Computed values

Calculations on rhombohedral SrIn<sub>2</sub>P<sub>2</sub> (R-3m) with PET-OMAD-S (machine-learned potential) yield an elastic constant C44 of 38.19 GPa, a Poisson's ratio (Hill average) of 0.224, a longitudinal speed of sound in a polycrystal of 4.571 km/s, a transverse speed of sound in a polycrystal of 2.727 km/s and an elastic Debye temperature of 304.4 K.